{"compound": "RbNaPdC2", "space_group": "P3m1", "method": "PET-OMAD-S (machine-learned potential)", "ΔEf [eV/atom]": 0.14}
{"compound": "BaCuInSn2", "space_group": "Imm2, No. 44", "method": "r2SCAN+SOC", "ΔEf [eV/atom]": -0.45}
{"compound": "Ca4Au2SbP", "space_group": "P2/m", "method": "DFT (PBEsol)", "ΔEf [eV/atom]": -0.91}
{"compound": "LuAsS2", "space_group": "Cm, No. 8", "method": "PET-MAD-S 1.6+D3(BJ) (machine-learned potential)", "ΔEf [eV/atom]": -1.49}